Q: What does DFT-PBEsol give for the rutile O2V(001) surface (t_film = 5.6 Å)?
A: The near-Fermi-level density of states (DOS, window half-width ≈ 0.2 eV) is 0.503 states/eV per atom, the spin polarisation near the Fermi level is 91.40 % and the maximum site-projected spin moment is 0.809 μ_B.

Task: estimate the HISS result for the V(Ca)^× defect in Ag3Ca2Sc in No. 123 (24 atoms/cell).
Answer: near-Fermi-level density of states (DOS, window half-width ≈ 0.4 eV) 0.544 states/eV per atom

Task: estimate the DFT-HSE06 result for the V(Hf)^× defect in Co5Hf in No. 216 (24-atom simulation cell, Co-rich chemical potentials) (remark: doubtful: it includes the strain energy of another functional's geometry).
Answer: energy of formation 0.89 eV

Task: estimate the DFT-PBEsol result for CeS4Sn in No. 123 (remark: doubtful: the cell and its end members may not have kept one structure).
Answer: ΔH_mix relative to CeS2 (Fm-3m) and SnS2 (Fm-3m) 8.027 meV/atom

Q: What does optPBE-vdW give for Al3CuLiNiY3 in No. 190 (remark: doubtful: it includes the strain energy of another functional's geometry)?
A: The formation enthalpy is -0.43 eV atom⁻¹.

Q: What does PET-OMat-S (machine-learned potential) give for a neutral Ti vacancy in TiNi5Cu2 in I4/mmm (32-atom cell, from the pure elements)?
A: The energy of formation is 3.83 eV.

Task: estimate the HSEsol result for the V(Co)^× defect in CoHfNi4 in No. 216 (24 atoms/cell).
Answer: near-Fermi-level density of states (DOS, window half-width ≈ 0.4 eV) 0.376 states/eV per atom, spin polarisation near the Fermi level -27.94 %, M_tot per cell 10.2 μ_B and maximum site-projected spin moment 1.907 μ_B

Q: What does PET-OMAD-S (machine-learned potential) give for NTi2V2 in No. 123?
A: The average volume per atom is 12.9 Å³/atom.

Q: What does DFT (LDA) give for a neutral Zr vacancy in ZrRhNiIn in F-43m (32-atom cell)?
A: The near-Fermi-level density of states (DOS, window half-width ≈ 0.4 eV) is 0.782 states/eV per atom.

Q: What does BEEF-vdW give for the Sn(Si) defect in Ge2HfN8Si3 in No. 166 (1 out of 6) (remark: doubtful: it includes the strain energy of another functional's geometry)?
A: The substitution energy E_sub is 3.65 eV.

Q: What does HISS+SOC give for GaIn4P4Sb in No. 44?
A: The calculated Eg (direct) is 1.005 eV and the reciprocal of the direction-averaged inverse hole effective mass is 0.185 m_0.

Task: estimate the DFT-r2SCAN result for a (100) film of CdHgS2 (about 10 Å thick ({110} on the underlying cubic axes), with Te for the outermost S).
Answer: calculated band gap 0.75 eV

Q: What does MACE-MPA-0 (machine-learned potential) give for the Co(Pd)^× defect in CoPdRh2Sc4 in No. 166 (pure-element reservoirs, 32-atom supercell)?
A: The energy of formation is 1.15 eV.

Q: What does DFT-r2SCAN give for the Au2SiTe4(101) surface in No. 121 (t_film = 5.2 Å)?
A: The workfunction is 5.39 eV.

Q: What does AM05 give for the BaGe2Ru2(100) surface in No. 70 (t_film = 9.5 Å) (remark: doubtful: it includes the strain energy of another functional's geometry)?
A: The surface energy per unit area is 1.44 J/m^2.

Task: estimate the r2SCAN+rVV10 result for the Ag2SrTe2(11-20) surface in No. 164 (t_film = 6.9 Å).
Answer: conduction band minimum below the vacuum level 2.82 eV